First-principles data

* Ge(111), with one H on each top Ge atom, etch step (*Ge)3Ge(OH) + H2O(g) + NH3(g) → (*Ge)2Ge(OH)2 + *GeH + NH3(g) (H2O breaking the Ge-Ge back bond, with NH3 as the proton's relay), 1.25 nm² cell: r²SCAN+rVV10 lower bound on the imaginary frequency of the transition state 928 cm⁻¹
* amorphous-phase Al₂O₃ with a clean, unfunctionalized surface, etch step PF3(g) → F (on 1 Al) + PF2 (on 1 O) (PF3 breaking its P-F bond), 1.11 nm² cell: r²SCAN+rVV10 (remark: one patch of a glass that a learned potential made; so low a frequency is only rough) lower bound on the imaginary frequency of the transition state 171 cm⁻¹
* otherwise pristine Si(001)(2×1), reaction SnCl3* → SnCl2* + Cl* (decomposition of an adsorbed fragment; the group's Cl moves to a surface Si atom that is three or more bonds from its site, and its Sn atom bonds to a surface Si atom that is three or more bonds from its site) at neighbouring atoms of two dimers in one row (Si-SnCl3 and Si-Cl), 2.36 nm² cell: r²SCAN+rVV10 (remark: the surface rearranged as it relaxed; so low a frequency is only rough) lower bound on the imaginary frequency of the transition state 33 cm⁻¹
* a-SiO₂ with F at an areal density of 4.1 × 10¹⁴ cm⁻², etch step (*O)2SiF2 + ClF3(g) → (*O)SiF3 + *OClF2 (ClF3 breaking the Si-O back bond; once the site has reacted with 1 HF), at the Si that starts bonded to F at 1.56, F at 1.57, O at 1.60 and O at 1.60 Å, whose 1.60 Å bond breaks, 1.45 nm² cell: r²SCAN+rVV10 (remark: one patch of a glass that a learned potential made; one site of one small amorphous model; the surface is metastable, as it has a lower form; so low a frequency is only rough) lower bound on the imaginary frequency of the transition state 84 cm⁻¹
* clean (110) facet of GaAs, etch step *GaCl2 + Cl2(g) → *GaCl2-Cl + Cl (on 1 As), where Cl is shared with Ga (Cl2 splitting its Cl-Cl bond; once the site has reacted with 2 Cl2), 1.35 nm² cell: r²SCAN+rVV10 (remark: the molecule first splits at other atoms; the saddle covers only a later part of the step; so low a frequency is only rough) lower bound on the imaginary frequency of the transition state 70 cm⁻¹
* non-crystalline Si₃N₄ with areal densities of 4.3 fluorine atoms/nm² and 4.3 NH groups/nm², etch step (*N)2(*NH)SiF + HCl(g) → (*N)(*NH)SiClF + *NH (HCl breaking the Si-N back bond (to *N)), at the Si that starts bonded to F at 1.59, N at 1.69, N at 1.80 and N at 1.84 Å, whose 1.80 Å bond breaks, 1.16 nm² cell: r²SCAN+rVV10 (remark: one patch of a glass that a learned potential made; one site of one small amorphous model; the surface is metastable, as it has a lower form; so low a frequency is only rough) lower bound on the imaginary frequency of the transition state 125 cm⁻¹